Calculated properties

## CuAl8 (space group I4/mmm)
PET-OMAD-S (machine-learned potential) results
B0: 81 GPa

## SC16 GaAs (space group Pa-3), (001) surface, 10.4 Å film
bond-order (force field) results
surface energy σ: 0.83 J/m2
experiment: GaAs (F-43m): surface energy 0.76 J/m² (single crystal, (110) face, double cantilever beam)

## PtK2H4 (space group No. 136), (100) surface plane, film 8.3 angstroms in thickness
TM results
E_vac − E_VBM: 4.69 eV

## ordered Hf0.8Ti0.2N (space group No. 87), (110) surface plane, film 19.9 angstroms in thickness
r2SCAN+D3(BJ) results
surface energy σ: 2.86 J/m2

## 4Ha-TaSe2, substitutional C on the Se site (site 1 of 4), 1 out of 32
r2SCAN+D3(BJ) results
remark: doubtful: the cells may differ in a second way, such as a distortion that only some of them made, so their differences needn't come from the stated change
density of electronic states g(E) within roughly 0.4 eV on either side of the Fermi level: 0.522 states/eV per atom

## Cu4BaAs2 (space group No. 166)
r2SCAN results
density of electronic states g(E) within roughly 0.4 eV on either side of the Fermi level: 0.244 states/eV per atom

## Cd4Y2Mg (space group No. 12)
PET-MAD-S 1.6 (machine-learned potential) results
E_form: -0.32 eV atom⁻¹

## ZnSrBaP2 (space group No. 36)
PBEsol results
remark: without LO-TO splitting
highest phonon wavenumber at q = 0 (without LO–TO splitting): 275 1/cm

## GaInCa3, (001) slab, ~8 Å thick ({110} of the parent tetragonal lattice), outermost Ca replaced by Ba
PBEsol results
density of electronic states g(E) within roughly 0.2 eV on either side of the Fermi level: 0.803 states/eV per atom

## Sc8P4Se3S (space group Fmm2)
r2SCAN results
crystallographic density Dx: 4.050 g cm⁻³
mean nearest-neighbour (NN) spacing: 2.606 Å
lattice parameter along the a axis: 7.555 Å
cell parameter along the b axis: 10.68 Å
unit-cell edge length c: 15.29 Å
mean nearest-neighbour (NN) distance of selenium for a coordination number of 6: 2.766 Å

## GaBiO3 (space group No. 148), (11-20) surface plane, film 7.8 angstroms in thickness
r2SCAN+D3(BJ)-ATM results
E_vac − E_VBM: 6.31 eV

## Bi2AgIrO8 (space group No. 10)
LDA results
density of electronic states g(E) within roughly 0.4 eV on either side of the Fermi level: 0.457 states/eV per atom